First-principles data

diffusive transport of fluorine along the Σ3[1-10](112) symmetric tilt GB in iridium (fcc) was studied in PBEsol (remark: the same calculation in r2SCAN missed its lab check), where its relative energy of substitutional F, referenced to the most stable F state there equals 0.00 eV, its relative stability of the F_Ir–V_Ir pair (energy above the most stable F state there) equals 1.36 eV and its excess energy of F on an interstitial site over the most favorable F configuration there equals 1.12 eV.

diffusion of F along the (10-11)[1-210] symmetric tilt GB in hcp Ru was studied in RPBE (remark: the same calculation in r2SCAN missed its lab check), where its relative energy of substitutional F, referenced to the most stable F state there equals 0.00 eV, its relative stability of the F_Ru–V_Ru pair (energy above the most stable F state there) equals 0.68 eV and its excess energy of F on an interstitial site over the most favorable F configuration there equals 0.85 eV.

F diffusion along the coincidence interface of Rh(111) with bcc Ta(110) (matched at 6:5 surface cells, rotated by 19.5°, Ta strained by -0.4% and -2.4%) was studied in RPBE (remark: the same calculation in r2SCAN missed its lab check; an idealized interface), where its relative energy of substitutional F, referenced to the most stable F state there equals 0.00 eV.

F diffusion along the Σ3(112)[1-10] symmetric tilt GB in bcc Mo was studied in r2SCAN (remark: this method missed its lab check), where its relative energy of substitutional F, referenced to the most stable F state there equals 0.22 eV and its excess energy of F on an interstitial site over the most favorable F configuration there equals 0.00 eV.